Computed values

| formula | symmetry | case | functional | remark | result | observed |
|---|---|---|---|---|---|---|
| Sc₂Si₂O₇ (scandium disilicate) | C2/m | constrained to the Er₂Si₂O₇ lattice | hybrid DFT (HSE06) | - | calculated min. direct gap 5.973 eV | - |
| ScGa₂AlO₆ | Cm | - | MACE-MPA-0 (machine-learned potential) | - | mean atomic volume 11.1 Å^3/atom | - |
| Ge₃Sn | P6̄m2 | - | DFT (PBEsol) | - | ΔEf 0.05 eV/atom | - |
| NbIrCo₂ | P4/mmm | - | DFT (PBEsol) | - | ΔEf -0.35 eV/atom | - |
| chalcostibite CuSbS2 | Pnma | - | hybrid DFT (HSE06) | - | calculated band gap 1.65 eV | optical gap 1.5 eV (surface oxidised to antimony oxide, optical measurements) |
| ZnO | P42/mnm | - | DFT (LDA) | doubtful: it includes the strain energy of another functional's geometry | energy relative to wurtzite 37.36 meV per atom | - |
| WTaSe3Te | P3m1 | -0.8% uniaxial strain along [11-20] | optB86b-vdW | - | mean atomic volume 22.4 Å^3/atom | - |
| H₂CdO₂ | - | two-dimensional crystal, under an in-plane biaxial strain of +2% | HSE06@PBE | - | calculated band gap 3.87 eV | - |